Calculated properties

| Formula | Symmetry | Case | Theory | Remark | Result |
|---|---|---|---|---|---|
| gaseous GaMe(OSiMe3) | - | name: methyl(trimethylsiloxo)gallium | binary-encounter-Bethe (BEB) theory on G0W0 levels//ωB97X-D3(BJ) | not checked against measurements | electron energy at the peak of the ionisation cross section 72 eV |
| amorphous In-Ga-Zn oxide (In:Ga:Zn = 1:2:1) | - | O atom (bonded to 1 In, 1 Ga and 1 Zn; to 2 In, 1 Ga and 1 Zn without the defect; 3.68 Å from the defect) at interstitial H (charge -1; as a hydroxyl; nearest metals Zn at 2.5 Å, Ga at 2.5 Å, Ga at 2.6 Å, Zn at 2.9 Å and Ga at 3.1 Å) | DFT-r2SCAN | such values missed their lab check; a learned potential made the glass; it may ionize in a larger cell; metals trap two of the electrons, and in HSE06 such forms are almost never as stable as charge +1; includes a lasting rearrangement of the glass | C_Q(¹⁷O) 5.92 MHz; quadrupole asymmetry parameter η 0.64 |
| transition state of the gas-phase protolysis MoO2(acac)2 + CH3CH(CH3)OH → MoO2(CH3CH(CH3)O)(acac) + Hacac | - | singlet path; Hacac: acetylacetone (enol), acac: acetylacetonate | ωB97X-D3(BJ) | - | imaginary frequency magnitude 724 cm-1; sum of Hirshfeld atomic charges Σq over the fragment from reactant 1 -0.07 e |
| MoS<sub>2</sub> | - | Mo knock-on, 2H polytype, bonded to 6 S, 150-atom cell at 0 K, at r2SCAN+rVV10's lattice, kicked along [-1 0.52 0.48 0.11], 36° from pointing at a bonded neighbour, on a line that passes 0.9 Å from the Mo atom 3.0 Å ahead, one trajectory after a recoil of 32.6 eV | PBEsol on r²SCAN geometries | not checked against measurements; run without spin, though a magnetic state lies lower | excess energy of the relaxed damaged cell over the undamaged cell 8.39 eV |
| gas-phase reaction Sn(CH<sub>3</sub>)<sub>3</sub>Cl + HCl → Sn(CH<sub>3</sub>)<sub>2</sub>Cl<sub>2</sub> + CH<sub>4</sub> | - | - | ωB97X-D3(BJ) | - | ΔS‡(298 K, 1 bar) relative to separated reactants on the singlet surface -145.1 J/(mol K); ZPE(TS) − ΣZPE(isolated reactants) for the singlet path 1.7 kJ mol⁻¹ |
| wurtzite ZnO | P6<sub>3</sub>mc, hexagonal | diffusion of zinc-site beryllium via zinc vacancies, path: the lowest for long-range travel, charge -2 | DFT-PBEsol | not checked against measurements | E<sub>m</sub> 1.67 eV |
| amorphous In-Ga-Zn-O (In:Ga:Zn = 1:4:1) | - | Ga atom (bonded to 6 O; 4.00 Å from the defect) at an O vacancy (charge +2; the missing O was bonded to 3 Ga; nearest metals Ga at 2.4 Å, Ga at 2.7 Å, Ga at 2.9 Å, Ga at 3.3 Å and Ga at 3.5 Å) | LAK on r²SCAN geometries | such values missed their lab check; a learned potential made the glass | gallium-71 quadrupolar coupling C_Q -22.2 MHz |
| aqueous [Sr(C<sub>6</sub>H<sub>5</sub>O<sub>7</sub>)(OH)(H<sub>2</sub>O)<sub>4</sub>]²⁻ ion | - | square antiprismatic, singlet, ligand bound by 1 alcohol OH and 2 carboxyl O, protonated at coordinated alcohol O; ligand, in any protonation state: citrate | B3LYP-D4/C-PCM with 12 explicit outer waters | - | mean Sr–O_carboxyl distance 2.592 Å; average of the Sr–OH(alcohol) bond lengths 2.615 Å; d<sub>avg</sub>(Sr–OH) 2.524 Å; Sr–water bond distance (avg.) 2.700 Å; n<sub>HB</sub> donated to outer-shell waters 6; number of HOH···solute hydrogen bonds from the outer waters 9 |
| N on O's site near the interface of amorphous Al2O3 on amorphous InGa3Zn2O8 | - | 0.7 Å into the amorphous Al2O3 from interface 1, at a site bonded to 3 Al | HISS | one site in one model; a metastable level in HSE06; includes a wider rearrangement of the stack; its depth differs with its charge; the same calculation in HSE06 missed its lab check | ε(+3/+2) − E<sub>VBM</sub>, a-InGa<sub>3</sub>Zn<sub>2</sub>O<sub>8</sub> 1.20 eV |
| gaseous HfCl2(NEtMe) | - | name: dichloro(ethylmethylamido)hafnium | binary-encounter-Bethe (BEB) theory on G0W0 levels//ωB97X-D3(BJ) | not checked against measurements | total electron ionization cross section at 8 eV 0.183 Å²; total electron ionization cross section at 10 eV 0.650 Å²; total electron ionization cross section at 12 eV 1.35 Å²; total electron ionization cross section at 15 eV 4.19 Å²; total electron ionization cross section at 20 eV 9.48 Å²; total electron ionization cross section at 30 eV 16.6 Å² |
| NbAl<sub>3</sub> | I4/mmm, tetragonal | antimony diffusion via vacancies, on Al's site, paired with a vacancy of Al | PBEsol on r²SCAN geometries | the same calculation in r2SCAN missed its lab check | diffusion activation energy at constant vacancy concentration 0.29 eV |
| Ta<sub>4</sub>N<sub>5</sub> | I4/m, tetragonal | yttrium on the tantalum site (YTa), rich limits set by the pure elements or spontaneous vacancies, ignoring other compounds | optB86b-vdW on r²SCAN geometries | not checked against measurements | solution energy of Y under Ta-rich conditions, relative to bulk Y -0.29 eV; solution energy of Y under N-rich conditions, relative to bulk Y -2.85 eV |
| α-cristobalite SiO<sub>2</sub>(101) slab with single (Q3) silanols at a coverage of 4.9 nm⁻² | - | C atom (in C2H4Ga; bonded to 2 H, C and Ga; one of 2 alike) of the adsorbed product of the step O-GaEt2* → O-Ga(CH2CH2)* + C2H6 (earlier: GaEt3 binds at O-H and loses Et as C2H6), coverage 0.61 per nm² | PBEsol ΔSCF on r²SCAN+rVV10 geometries | its lab check passed, but had no case like this; the product may have lower forms | C 1s core ionization energy (relative to the vacuum level of the surface with no adsorbate, calibrated using one experimental peak) 289.12 eV |
| SiH<sub>3</sub>SiH<sub>2</sub> adsorbate on the Si termination of CoSi<sub>2</sub>(111) with an existing PF<sub>3</sub> adlayer (1.8 PF<sub>3</sub> nm⁻²) | - | 1.12 nm² cell | rev-vdW-DF2 | an adsorbed state may be short-lived | net adsorbate charge (Bader partitioning of the electron density) -0.08 e; change in work function due to adsorption -0.34 eV; ω<sub>max</sub> of the adsorbate (harmonic) 2172 cm-1 |
| SiHI<sub>2</sub> on the Si-terminated RhSi(011) surface (MnP type, axes b < a < c) with a precoverage of 12.6 Si per nm² | - | 1.58 nm² cell | r²SCAN+rVV10//rev-vdW-DF2 | the same calculation in rev-vdW-DF2 missed its lab check on clean surfaces; the search may have missed a lower arrangement of the layer | ΔE<sub>f</sub> (vs. HI(g), SiH<sub>4</sub>(g), H<sub>2</sub>(g)) -2.57 eV |
| model structure 2 for the SiO<sub>2</sub>-on-Si(111) system | - | O atom (bonded to 1 Si at 1.55 Å; 0.0 Å from the defect's centre; 0.8 Å into the amorphous SiO2 from the interface) at an O dangling bond (backed by one Si) (charge -1; 0.8 Å into the amorphous SiO2 from the interface) in a stack | HSE06 ΔSCF | atoms' shifts narrowly missed their lab check; one small model of the interface | XPS binding-energy shift of O 1s from the same atom's defect-free value -4.41 eV |